{"formula": "electron-impact cracking of InH(NH3) gas to In(NH3)⁺ + H + 2e⁻", "xc": "B2GP-PLYP-D3(BJ)//ωB97X-D3(BJ)", "remark": "not checked against measurements", "reaction threshold energy from thermochemistry at 0 K [eV]": 7.34}
{"formula": "the gas-phase ion-pair formation e⁻ + NbOBr → NbBr⁺ + O⁻ + e⁻", "xc": "PBE0-D3(BJ)//ωB97X-D3(BJ)", "remark": "not checked against measurements", "reaction threshold energy from thermochemistry at 0 K [eV]": 13.10}
{"formula": "gas-phase electron-impact dissociative ionization e + Co(PF3)3 → Co(PF3)2⁺ + PF3 + 2e", "xc": "B2GP-PLYP-D3(BJ)//ωB97X-D3(BJ)", "remark": "not checked against measurements; spin-contaminated", "reaction threshold energy from thermochemistry at 0 K [eV]": 8.70}
{"formula": "gas-phase dissociative ionization e⁻ + Ir(allyl)2 → Ir(allyl) + allyl⁺ + 2 e⁻", "xc": "CCSD(T)//ωB97X-D3(BJ)", "remark": "not checked against measurements", "reaction threshold energy from thermochemistry at 0 K [eV]": 11.64}